Calculated properties

* CuPb₂ (space group Fm3̄m): HISS volume 25 Å³ per atom
* MgRuO₃ (space group P6₃22): N12 volume 11 Å³ per atom
* Pt₂AgSe₃ (space group P3̄m1): HSE06 volume 21 Å³ per atom
* Ta2Ru (space group I4/mmm): r²SCAN volume 16 Å³ per atom
* CuAg₅Al₉ (space group C2): r²SCAN volume 16 Å³ per atom
* Nb₄Ag₃ (space group P6/mmm): HSE06 volume 18 Å³ per atom
* YScN₂ (space group Pmmm): SCAN volume 13 Å³ per atom
* InSbS₃ (space group Cm): LDA volume 23 Å³ per atom
* SrMnRhGe₂ (space group I4̄m2): SevenNet-l3i5 (machine-learned potential) volume 20 Å³ per atom
* NaLiTaNbTe₄ (space group C2/m): r²SCAN volume 24 Å³ per atom
* Ni₅Cu₂Au₂ (space group Immm): PBEsol volume 12 Å³ per atom
* Hf₅CN₄ (space group C2/m): PBEsol volume 12 Å³ per atom